Computed values

Crystal; Symmetry; System; Theory; Remark; Result
clean RuAl(110) surface; -; "C atom (in CH3; bonded to 3 H, and to Al and 2 Ru of the surface) of reacted Pt(MeCp)Me3 (split into C8H12Pt (on Al and Ru), CH3 (on Al and Ru) and H (on Ru)), coverage 1.00 per nm²"; r²SCAN+rVV10; other products may be lower; "shortest bond length C-H 1.10 Å; longest bond length C-H 1.14 Å; bond length C-Al (to the surface) 2.24 Å; shortest bond length C-Ru (to the surface) 2.26 Å; longest bond length C-Ru (to the surface) 2.29 Å; height above the adsorbate-free surface's top heavy atom 1.7 Å"
amorphous oxide of In and Ga in the atomic ratio 3:1; -; "O atom (bonded to 3 In and 1 Ga; to 3 In without the defect; 3.20 Å from the defect) at an O vacancy (charge 0; the missing O was bonded to 3 In and 1 Ga; nearest metals Ga at 1.5 Å, In at 1.8 Å, In at 2.4 Å, In at 3.3 Å and Ga at 3.3 Å)"; HSE06 on r²SCAN geometries; "such values missed their lab check; a learned potential made the glass"; quadrupole coupling C_Q of ¹⁷O -2.45 MHz
isolated system of one neutral phosphorus atom and one neutral iodine atom; -; lowest electronic state found; scalar-relativistic r²SCAN; -; "highest occupied orbital energy (0.6 Å apart) -3.21 eV; highest occupied orbital energy (0.7 Å apart) -3.68 eV; highest occupied orbital energy (0.8 Å apart) -3.68 eV; highest occupied orbital energy (0.9 Å apart) -3.64 eV; highest occupied orbital energy (1 Å apart) -3.64 eV; highest occupied orbital energy (1.1 Å apart) -3.68 eV"
amorphous InGaZnO4 generated with a cooling rate of 3 K/ps; -; "O atom (bonded to 1 In and 2 Ga; 2.55 Å from the defect) at an O vacancy holding two H (charge 0; as two H on metals; the missing O was bonded to 3 In and 1 Zn; nearest metals Zn at 1.9 Å, In at 2.2 Å, In at 2.2 Å, In at 2.3 Å and Ga at 3.1 Å)"; DFT (r2SCAN); "such values missed their lab check; a learned potential made the glass"; "quadrupole coupling C_Q of ¹⁷O 5.52 MHz; field-gradient asymmetry η 0.55"
lone Ni adatom at an A-type step edge on the Ni(111) surface; -; -; transition-state theory on r²SCAN+rVV10 with RPBE's prefactor; "this method missed its lab check on barriers; only a scale, as the barrier is under 3 kT"; "rate per path of hopping on the terrace (250 °C) 1.3e+11 s⁻¹; rate per path of hopping on the terrace (400 °C) 2.4e+11 s⁻¹"
Pb2ZrTiO6; R3m; Ga on Ti's site; DFT (r2SCAN); this charge state isn't settled; "distance from the Ga atom to its nearest neighbour, O (charge +3) 1.90 Å; displacement of the Ga atom from the lattice site (charge +3) 0.29 Å; distance from the Ga atom to its nearest neighbour, O (charge -1) 1.96 Å; displacement of the Ga atom from the lattice site (charge -1) 0.05 Å"
amorphous In-Ga-Zn oxide (In:Ga:Zn = 2:1:2); -; O atom (bonded to 2 In and 1 Ga at 1.79 to 2.09 Å), defect-free, quenched sample 4; LAK on r²SCAN geometries; "such values missed their lab check; a learned potential made the glass"; quadrupole coupling C_Q of ¹⁷O 4.80 MHz
reaction Ir(EtCp)(cod)* → Ir(cyclo[C(CHCH3)CHCHCHCH])(cod)* + H* on Ir(111) precovered with 5.6 NH per nm²; -; 1.61 nm² cell, cod: 1,5-cyclooctadiene; r²SCAN+rVV10//rev-vdW-DF2; "the same calculation in rev-vdW-DF2 missed its lab check on clean surfaces' barriers; the layer has a lower arrangement that the search missed; the layer rearranges into a lower form than its reference; the search may have missed a lower arrangement of the layer; it binds differently on the clean surface"; energy of the transition state less that on the clean surface, both relative to the gas 1.23 eV
a Si vacancy near the interface of SiO2 on Si(001) (model 3); -; 0.6 Å into the Si from interface 2, at a site bonded to 2 O + 2 Si; hybrid DFT (HSE06); "one site in one model; a metastable level; includes a wider rearrangement of the stack; not converged with the cell's size; this method missed its lab check"; "transition level above valence band of Si (-1/-2) 1.05 eV; transition level below conduction band of Si (-1/-2) 0.07 eV; transition level above valence band of amorphous SiO2 (-1/-2) 5.20 eV; transition level below conduction band of amorphous SiO2 (-1/-2) 2.27 eV"
Y on Al's site in a stack of amorphous Al2O3 between TiN(001) electrodes with 5.2 more O per nm²; -; 3.6 Å from the electrode's outer plane at interface 1, in the amorphous Al2O3, at a site bonded to 1 N + 5 O, 8.6×10¹³ per cm²; DFT-PBEsol; "one site in one model; the defect moves or rebonds away from this site"; "number of Bader electrons that the electrode gains from the defect -0.15; Bader charge of the Y atom 2.22 e"
CoSi2; Fm-3m, #225; freestanding 1.23 nm thick membrane with (111) surface orientation, made, 12 atomic layers, both faces Si-terminated and cut 0.77 Å above the next Co layer, 300 K, current along [10-1]; RPBE on rescaled r²SCAN geometries; not checked against measurements; "ballistic conductance per width 13.4 G₀/nm; ballistic conductance per cross-sectional area 0.835 ×10¹⁵ S/m²; ratio to the bulk's ballistic conductance per area 1.07; ratio to the bulk's conductivity (at the same constant relaxation time) 0.829"
amorphous In-Ga-Zn oxide (In:Ga:Zn = 2:3:1); -; "H atom (neighbours Zn at 1.56 Å (which has 3 O); nearest O at 2.58 and 2.66 Å) at interstitial H (charge -1; as H on metal; nearest metals Zn at 1.6 Å, Ga at 2.6 Å, Ga at 2.7 Å, Ga at 3.1 Å and Ga at 3.1 Å)"; LAK on r²SCAN geometries; "such values missed their lab check, which had only other elements; a learned potential made the glass; usually not the lowest form at this charge"; "quadrupole coupling C_Q of ²H 0.064 MHz; field-gradient asymmetry η 0.12"
Cu; Fm-3m, #225; Si_Cu-N_i pair, 108-site supercell, 1.73 Å apart, sharing no host neighbours, N beside 5 Cu; RPBE on rescaled r²SCAN geometries; not checked against measurements; binding energy (positive if they attract) 0.508 eV
fluorinated monoclinic HfO2(-111), with 18.3 F per nm²; -; one impact of a neutral 50 eV Ar atom, incident along the normal, aimed at a point 0.1 Å from the middle of the widest gap between the top atoms, on a line that passes 1.73 Å from F 1.0 Å above the top and 1.85 Å from F 0.3 Å above the top, slab at 0 K, depths below the host's highest atom, negative above it; r²SCAN molecular dynamics; one trajectory, not a mean; "depth of the projectile (at 0.8 fs) -3.90 Å; depth of the projectile (at 5 fs) -3.25 Å; depth of the projectile (at 9.2 fs) -2.60 Å; depth of the projectile (at 13.4 fs) -1.95 Å; depth of the projectile (at 17.8 fs) -1.31 Å; depth of the projectile (at 23.1 fs) -0.80 Å"
gas-phase dissociative electron attachment e⁻ + In(OiPr)3 → In(OiPr)2 + OiPr⁻; -; -; PBE0-D3(BJ)//ωB97X-D3(BJ); not checked against measurements; thermochemical threshold energy at 0 K 1.24 eV
gaseous BH2(PH3); -; name: dihydrido(phosphine)boron; ωB97X-D3(BJ); -; "zero-point energy 1.263 eV; lowest harmonic wavenumber 153 cm-1; highest harmonic wavenumber 2716 cm-1"
amorphous oxide of In and Zn in the atomic ratio 1:3; -; "O atom (bonded to 4 Zn; 3.50 Å from the defect) at interstitial H (charge -1; as a hydroxyl; nearest metals Zn at 2.2 Å, Zn at 2.3 Å, Zn at 2.4 Å, Zn at 2.6 Å and In at 2.8 Å)"; DFT (r2SCAN); "such values missed their lab check; a learned potential made the glass; it may ionize in a larger cell; metals trap two of the electrons, and in HSE06 such forms are almost never as stable as charge +1"; "quadrupole coupling C_Q of ¹⁷O 5.15 MHz; field-gradient asymmetry η 0.10"
beta-Si3N4; P63/m, #176; Ti–vacancy complex (Ti_Si–V_N), charge -2, spin 1/2, on the N site with 3 Si at a mean 1.74 Å, about Cs symmetry, nucleus: N with 2 Si at 1.67 to 1.68 Å and 1 Ti at 2.00 Å, 2.0 Å from the atom with the most spin; hybrid DFT (HSE06); -; "principal ¹⁴N hyperfine value (smallest in size) -4.30 MHz; principal ¹⁴N hyperfine value (middle in size) -5.73 MHz; principal ¹⁴N hyperfine value (largest in size) -6.81 MHz; core-polarization part of the isotropic ¹⁴N hyperfine coupling 0.39 MHz"
atomic hydrogen overlayer on the molybdenum/nitrogen-terminated (001) facet of beta-phase Mo2N; -; 1.08 nm² cell; rev-vdW-DF2; at best metastable in rev-vdW-DF2; "work function (23.1 per nm²) 5.51 eV; mean Bader charge per adsorbate (23.1 per nm²) -0.16 e"
rutile (TiO2); -; substitutional Mn on the Ti site, in the growth that favours it most, with chemical potentials relative to the elements of -4 eV for Mn and -7.76 eV for Ti; r²SCAN with HSE06 band edges; "a lower state may be missing; not checked against measurements"; "formation energy with Fermi level at valence band top (charge +3) -0.23 eV; formation energy with Fermi level at valence band top (charge +2) 0.41 eV"
gaseous BF; -; name: boron monofluoride; CCSD(T)//ωB97X-D3(BJ); -; "vertical ionization energy 11.20 eV; adiabatic ionization energy 11.11 eV"
gas-phase reaction SiH2I2 + H2O → SiH2I(OH) + HI; -; -; PBE0-D3(BJ); -; "reaction enthalpy at 298 K -8.3 kJ/mol; reaction entropy at 298 K and 1 bar 8 J/(mol K)"
NiAl (110) surface, bare before adsorption, with 1.1 × 10¹⁴ O atoms/cm² adsorbed; -; removal of one surface atom as Ni(g), 0.92 nm² cell; r²SCAN+rVV10; "not checked against measurements; an upper bound"; removal energy (at the easiest site found, with any ligands taken from the surface) 5.32 eV
4H-SiC; P63mc; F on C's site, on the quasi-cubic site of C, net spin 0 μB at charge +3 and 1 μB at charge +2, in a metastable form at charge +3; HISS; "one charge is never the lowest (negative U); this method missed its lab check"; "transition level above valence band (+3/+2) 1.60 eV; transition level below conduction band (+3/+2) 2.09 eV"